DFT results

Formula; Symmetry; System; Theory; Remark; Result; observed
KF; Fm3̄m; -; PBEsol; -; calculated band gap 6.17 eV; band gap = 10.5 eV
Ta₂O₅; Pbam; -; PBEsol; -; total energy with respect to the I4/mmm structure -55.50 meV atom⁻¹; -
NiCd2ZnSe4; Pm; -; MACE-MPA-0 (machine-learned potential); -; volume 25.5 A^3/atom; -
ordered Sn₀.₃Ge₀.₄Si₀.₃; Cm; -3% biaxial strain in (001), no Poisson relaxation; r2SCAN; -; "average distance from each atom to its closest neighbor 2.429 Å; minimum first-shell coordination distance d_min of Sn 2.520 Å; longest Sn bond length in the first coordination shell 2.745 Å"; -
TiV2WN4; Pmm2; +1.6% biaxial strain in the (001) plane, other dimensions held; PBE; -; "average distance from each atom to its closest neighbor 2.124 Å; minimum first-shell coordination distance d_min of W 2.102 Å; longest W bond length in the first coordination shell 2.145 Å"; -
LiAgTa₂O₆; R3; -2% equibiaxial strain in (0001); PBE; -; strain perpendicular to the (0001) plane 1.447 %; -
CaYAsS; P4/mmm; -; SevenNet-0 (machine-learned potential); -; elastic tensor component C44 27.47 GPa; -
TlVOF₃; P2₁; -; r2SCAN; -; highest spin moment of any atom 1.080 μ_B; -
ordered InCl₀.₅Br₀.₅; R3̄m; -; PET-OMat-S (machine-learned potential); -; lowest zone-center optical phonon frequency (negative if imaginary) 30.51 1/cm; -
BaSrZr2O6; Cmcm; -; r2SCAN; -; longest O bond length in the first coordination shell 2.109 Å; -
monoclinic LaTaO₄; -; +1% axial strain in the [010] direction; r2SCAN; -; "longest O bond length in the first coordination shell 2.054 Å; mean transverse strain ε_trans -0.297 %"; -
Sn₅Si₇; P3m1; -; HSE06; doubtful: the k-points may have missed a band edge, or a crossing of bands; calculated min. direct gap 0.342 eV; -
Sn₂Ge₂Se₃Te; Pm; +1.6% axial strain in the [010] direction; rev-vdW-DF2; -; volume 27.0 A^3/atom; -
Na2ZnBr4; Pnma; -0.75% biaxial strain in the (001) plane; PBEsol; -; calculated band gap 3.74 eV; -
BaPd₂PSb; P4mm; -; PET-MAD-S 1.6 (machine-learned potential); -; lowest zone-center optical phonon frequency (negative if imaginary) 78.04 1/cm; -
Pb2ZrSnO6; Cm; -; r2SCAN; -; electron band mass 0.35 m₀; -